First-principles data

WPt2Al (No. 123)
functional: PET-OMAD-S (machine-learned potential)
C44: 110.3 GPa
Hill-averaged Poisson ratio: 0.314
longitudinal wave velocity of the polycrystalline aggregate: 4.738 km s⁻¹
transverse sound velocity vt of the polycrystalline aggregate: 2.469 km s⁻¹
θD^el: 336.4 K

Ti3Co2Ga (P4/mmm)
functional: MACE-MPA-0 (machine-learned potential)
C44: 52.53 GPa
Hill-averaged Poisson ratio: 0.352
longitudinal wave velocity of the polycrystalline aggregate: 5.658 km s⁻¹
transverse sound velocity vt of the polycrystalline aggregate: 2.706 km s⁻¹
θD^el: 375.4 K